First-principles data

| crystal | symmetry | system | method | remark | hole conductivity effective mass (directional harmonic mean) [m₀] |
|---|---|---|---|---|---|
| HfZrCl8 | P2 | +1.5% biaxial strain in the (001) plane, other dimensions held | r²SCAN+D3(BJ) | doubtful | 2.118 |